Simulation summary

formula; functional; work of separation (WoS) [J/m2]; shortest nearest-neighbour distance across the interface [Å]; interfacial dipole [eV]
tetragonal SrS2 (112) deposited on tetragonal InGaP2 (001) [zincblende (100)]; r²SCAN+rVV10; 0.920; 2.30; -1.17